formula, case, method, remark, E_vac − E_CBM [eV]
PtSe₂, sheet, PBEsol, -, 4.4
Sb₂SeTe₂, sheet, WC, doubtful, 4.7
Ge2SSe, "sheet, +1.5% biaxial strain in its plane", PBE, -, 3.4
WS₂, "sheet, +2% in-plane biaxial strain", HSE06, -, 4.2
In₃GaS₄, "sheet, -0.5% in-plane biaxial strain", HSE03, doubtful, 4.1
GeSnSe₄, "sheet, +3.2% in-plane biaxial strain", LDA, -, 6.0
InSbSe₂Te, sheet, HSE06, doubtful, 4.9
ScSbSe₂Te, "sheet, +0.5% in-plane biaxial strain", RPBE, doubtful, 4.9
Hf4Se3S5, "sheet, +2.4% biaxial strain in its plane", PBEsol, -, 5.1
Bi₃SbTe₆, sheet, MS2, -, 4.4
WSeTe, "sheet, +1.2% in-plane biaxial strain", rev-vdW-DF2, doubtful, 4.2
SnSe, sheet, LDA, -, 3.6
W₂MoS₃Se₃, "sheet, uniaxially strained in-plane by +2.4%, normal to a shortest lattice vector, remaining dimensions unchanged", PBE, doubtful, 3.7
GeSnO₂, sheet, PBEsol, doubtful, 2.8
CaZnCl₄, "sheet, +0.75% in-plane biaxial strain", revPBE+D3, -, 3.7
CrMoO6, "sheet, -0.5% biaxial strain in its plane", LDA+U, doubtful, 7.7
MoWS₄, "sheet, uniaxial strain of +4.5% in the sheet plane, transverse to the shortest primitive vector", RPBE, -, 4.4
BN, sheet, PBE0@PBE, -, 0.7
Zn₂PBr, "sheet, uniaxially strained by +0.75% along a shortest lattice vector", PBEsol+D3, doubtful, 3.8
AsSbSe₃, sheet, HSE06@PBE, doubtful, 4.4
Ge₂PBr, "sheet, +1% in-plane biaxial strain", PBEsol, -, 4.4
Si3C5, "sheet, -0.8% biaxial strain in its plane", PBEsol, doubtful, 4.4
AlAs, sheet, PBE, -, 3.9
WMoSe4, sheet, WC, -, 5.0